First-principles data

[r2SCAN] Zr2CuGa3 (space group P6_3/mmc): imaginary dielectric function ε_2 (interband only) at 3 eV = 17, imaginary dielectric function ε_2 (interband only) at 5 eV = 13
[r2SCAN] SrMg4Cu2 (space group P4_2/mnm): imaginary dielectric function ε_2 (interband only) at 3 eV = 5.2, imaginary dielectric function ε_2 (interband only) at 5 eV = 1.8
[r2SCAN] Ca3LaMg4 (space group P4/mmm): imaginary dielectric function ε_2 (interband only) at 0.5 eV = 78, imaginary dielectric function ε_2 (interband only) at 0.75 eV = 36, imaginary dielectric function ε_2 (interband only) at 1 eV = 19, imaginary dielectric function ε_2 (interband only) at 1.25 eV = 16, imaginary dielectric function ε_2 (interband only) at 1.5 eV = 17, imaginary dielectric function ε_2 (interband only) at 2 eV = 11
[r2SCAN] La3Pd4Ga4 (space group Immm): imaginary dielectric function ε_2 (interband only) at 3 eV = 12, imaginary dielectric function ε_2 (interband only) at 5 eV = 6.9
[r2SCAN] Sr2Pd4In3Sb (space group P-4m2): imaginary dielectric function ε_2 (interband only) at 0.5 eV = 83, imaginary dielectric function ε_2 (interband only) at 0.75 eV = 45, imaginary dielectric function ε_2 (interband only) at 1 eV = 36, imaginary dielectric function ε_2 (interband only) at 1.25 eV = 35, imaginary dielectric function ε_2 (interband only) at 1.5 eV = 25, imaginary dielectric function ε_2 (interband only) at 2 eV = 9.3
[r2SCAN] Y2ScAl (space group Imm2): imaginary dielectric function ε_2 (interband only) at 3 eV = 12, imaginary dielectric function ε_2 (interband only) at 5 eV = 6.0
[r2SCAN] Ti2IrPt (space group P4/mmm): imaginary dielectric function ε_2 (interband only) at 0.5 eV = 50, imaginary dielectric function ε_2 (interband only) at 0.75 eV = 39, imaginary dielectric function ε_2 (interband only) at 1 eV = 41, imaginary dielectric function ε_2 (interband only) at 1.25 eV = 31, imaginary dielectric function ε_2 (interband only) at 1.5 eV = 30, imaginary dielectric function ε_2 (interband only) at 2 eV = 24
[r2SCAN+rVV10] BaAuSb2 (space group Cmcm): imaginary dielectric function ε_2 (interband only) at 3 eV = 13, imaginary dielectric function ε_2 (interband only) at 5 eV = 6.6
[r2SCAN] YAu6Si2 (space group P4/mmm): imaginary dielectric function ε_2 (interband only) at 3 eV = 14, imaginary dielectric function ε_2 (interband only) at 5 eV = 5.3
[r2SCAN] Zr5InPb3 (space group P6_3/mcm): imaginary dielectric function ε_2 (interband only) at 0.5 eV = 53, imaginary dielectric function ε_2 (interband only) at 0.75 eV = 31, imaginary dielectric function ε_2 (interband only) at 1 eV = 24, imaginary dielectric function ε_2 (interband only) at 1.25 eV = 19, imaginary dielectric function ε_2 (interband only) at 1.5 eV = 22, imaginary dielectric function ε_2 (interband only) at 2 eV = 19
[r2SCAN] Ru2WAl (space group Fm-3m): imaginary dielectric function ε_2 (interband only) at 0.5 eV = 28, imaginary dielectric function ε_2 (interband only) at 0.75 eV = 25, imaginary dielectric function ε_2 (interband only) at 1 eV = 17, imaginary dielectric function ε_2 (interband only) at 1.25 eV = 11, imaginary dielectric function ε_2 (interband only) at 1.5 eV = 10, imaginary dielectric function ε_2 (interband only) at 2 eV = 16
[r2SCAN] Sr2Pt3GaGe4 (space group P-4m2): imaginary dielectric function ε_2 (interband only) at 3 eV = 6.7, imaginary dielectric function ε_2 (interband only) at 5 eV = 8.3